Computed values

| compound | case | theory | remark | result |
|---|---|---|---|---|
| the aqueous cleavage of the Si-N bond of Si(OH)3-NHSiH3 (a cluster model of silicon nitride) by acid hydrolysis with H3O⁺ | 3 further explicit waters, etchant at 1 mol/L, associative path | DLPNO-CCSD(T)/CBS//B3LYP-D4 plus ωB97M-V/SMD solvation | this method missed its lab check; ωB97M-V's Si-N barriers are far below those from measured etch rates | maximum Gibbs energy rise from the reactants or any minimum to a later transition state at 25 °C 48.2 kJ/mol; per-bond log10 TST rate (rate in s⁻¹) for 1 M etchant at T = 25 °C 4.3 |
| OH⁻ attack on the H-rich nitride or polysilazane model cluster SiH3-NHSiH3 in water with rupture of the Si–N bond | associative attack at 1 molar etchant, with 3 more water molecules included explicitly | DLPNO-CCSD(T)/CBS//B3LYP-D4 plus ωB97M-V/SMD solvation | this method missed its lab check; ωB97M-V's Si-N barriers are far below those from measured etch rates | maximum Gibbs energy rise from the reactants or any minimum to a later transition state at 25 °C 48.4 kJ/mol; per-bond log10 TST rate (rate in s⁻¹) for 1 M etchant at T = 25 °C 4.3 |
| the aqueous cleavage of the Si-N bond of Si(NH2)3-NH2 (a cluster model of silicon nitride) by water (helped by NH4⁺) | 3 further explicit waters, etchant at 1 mol/L, an alternative to the lowest path found, associative path | LC-ωPBE-D3(BJ)/SMD//B3LYP-D4 | this method missed its lab check; ωB97M-V's Si-N barriers are far below those from measured etch rates | maximum Gibbs energy rise from the reactants or any minimum to a later transition state at 25 °C 45.5 kJ/mol |
| aqueous cleavage of the Si-H bond of SiH(SiH3)2-H (a cluster model of silicon) by two HF | associative mechanism, 3 additional explicit waters, preformed etchant complex at 1 mol/L | ωB97M-V/C-PCM//B3LYP-D4 | this method missed its lab check | maximum Gibbs energy rise from the reactants or any minimum to a later transition state at 25 °C 106.7 kJ/mol; per-bond log10 TST rate (rate in s⁻¹) for 1 M preassociated etchant at T = 25 °C -5.9 |